Simulation summary

According to LAK on r2SCAN geometries, an O atom (bonded to 2 In, 1 Ga and 1 Zn; 2.97 Å from the defect) at an O vacancy holding two H (charge +2; as one H on metal and a hydroxyl; the missing O was bonded to 3 In and 1 Zn; nearest metals Zn at 1.8 Å, In at 2.1 Å, In at 2.4 Å, In at 2.4 Å and Ga at 3.8 Å) in amorphous oxide with a metal composition of In:Ga:Zn = 2:1:1 (remark: such values missed their lab check; a learned potential made the glass) has a ¹⁷O C_Q of -1.98 MHz.
According to HSE06 on r2SCAN geometries, an In atom (bonded to 6 O at 2.05 to 2.31 Å) in amorphous indium gallium oxide with an atomic In:Ga ratio of 3:1 (defect-free, quenched sample 1) (remark: such values missed their lab check, which had only other elements; a learned potential made the glass) has a QCC C_Q for In-115 of -256 MHz.
According to HSE06 at r2SCAN's lattice, an O–C defect pair (O_C–C_Si) in 4H-silicon carbide in #186 (4H polytype, charge 0, Cs symmetry) has a ⟨d(C–C)⟩ over 3 C neighbors of the defect C of 1.599 Å and an interatomic distance d_O–Si from the defect O, averaged over 3 adjacent Si atoms of 1.837 Å.
At the HSE06 on r2SCAN geometries level, Ge on N's site at the I1 stacking fault on (0001) in AlN in P63mc (charge -1) (remark: not checked against measurements) shows a dopant segregation energy at the site closest to the fault plane, taken from the side of the polar fault with the lower dopant energy, negative values meaning segregation is favored of -0.224 eV.
According to PBEsol ΔSCF on r2SCAN+rVV10 geometries, a C atom (in C2H5; bonded to 2 H and C, and to Si of the surface) of reacted ZnEt2 (split into C2H5Zn (on N and Si) and C2H5 (on Si)) on β-Si3N4 (0001) surface without adsorbates (coverage 0.67 per nm²) (remark: its lab check passed, but had no case like this; the surface is metastable, as it has a lower form; other products may be lower) has a BE(C 1s) relative to E_vac of the surface prior to adsorption (single-line experimental calibration) of 289.13 eV.
At the a collision-limit estimate on CCSD(T)//PBE0-D3(BJ) with Lindemann falloff level, the gas-phase reaction CHICO → CHI + CO (remark: not checked against measurements; a ground state's spin is unsure) shows a log10 of the upper-bound rate coefficient in s⁻¹ (300 °C, 100 Pa N2 buffer gas) of -10.2.
According to transition-state theory on ωB97M-V//r2SCAN+rVV10, the reaction Cl* + H* → HCl(g) (recombinative desorption) at the two atoms of one dimer (Si-Cl and Si-H) on otherwise H-covered Si(001)-2×1 under −3.0% in-plane strain (2.22 nm² cell) (remark: r2SCAN+rVV10 missed its lab check on barriers; the products lie above the transition state; the saddle may be that of another motion) has a log10 of the rate constant in s⁻¹ at 400 °C of -6.2, a log10 of the rate constant in s⁻¹ at 600 °C of -1.4, a log10 of the rate constant in s⁻¹ at 800 °C of 1.6 and a log10 of the rate constant in s⁻¹ at 1000 °C of 3.7.
At the ωB97M-V/C-PCM//B3LYP-D4 level, H3O⁺-promoted hydrolysis of the Si–O bond in the Ga silicate model cluster Si(OH)3-OGa(OH)2(H2O) in water (3 further explicit waters, etchant at 1 mol/L, associative path) (remark: this method missed its lab check; includes the metal's uptake of water; the metal may hold too few waters; forms with a further bridge, which can be much lower, were left out) shows a Gibbs free energy of the reactant complex relative to the separated reactants at 25 °C of -13.7 kJ mol⁻¹, a ΔG(INT1, adduct) at 25 °C relative to separated reactants of 47.8 kJ mol⁻¹, a TS2 free energy referenced to the free reactants (H-transfer step, T = 25 °C) of 48.5 kJ mol⁻¹, a Gibbs energy ΔG of the 2nd intermediate (addition complex) relative to the infinitely separated reactants at 25 °C of 40.3 kJ mol⁻¹, a ΔG(TS3, Si–O cleavage) vs. separated reactants at 25 °C of 41.5 kJ mol⁻¹ and a Gibbs free energy of the product complex relative to the separated reactants at 25 °C of 12.2 kJ mol⁻¹.